DFT results

| Compound | Symmetry | Case | Method | Result |
|---|---|---|---|---|
| 2H-WSe₂ | #194 | +2% (0001) biaxial strain, out-of-plane dimension fixed | optB88-vdW | lowest optical phonon at the zone centre (negative if imaginary) 21.58 cm⁻¹ |
| ScInN₂ | #115 | - | DFT-PBE | lowest optical phonon at the zone centre (negative if imaginary) 160.1 cm⁻¹ |
| MoSi2-type Hf2Cu | I4/mmm | on the lattice of Hf2Pd | PET-OMat-S (machine-learned potential) | lowest optical phonon at the zone centre (negative if imaginary) 103.7 cm⁻¹ |
| LiAl₅S₈ | #216 | - | DFT-PBE | lowest optical phonon at the zone centre (negative if imaginary) 116.4 cm⁻¹; mean electronic relative permittivity 5.925; long-wavelength refractive index (mean over directions) 2.434; birefringence (extraordinary less ordinary index) 0.000 |
| wurtzite InP | - | sheared by +4.5% between the [11-20] and [1-100] axes | GFN1-xTB (tight binding) | lowest optical phonon at the zone centre (negative if imaginary) 45.41 cm⁻¹ |
| InAlCuO4 | R3m | - | SevenNet-l3i5 (machine-learned potential) | lowest optical phonon at the zone centre (negative if imaginary) 83.24 cm⁻¹ |
| high cristobalite (SiO₂) | - | +2.4% [111] uniaxial strain, lateral dimensions fixed | Vashishta (force field) | lowest optical phonon at the zone centre (negative if imaginary) -142.4 cm⁻¹ |
| FeCoB2 | Pmn21 | - | PET-OMat-S (machine-learned potential) | lowest optical phonon at the zone centre (negative if imaginary) 188.2 cm⁻¹ |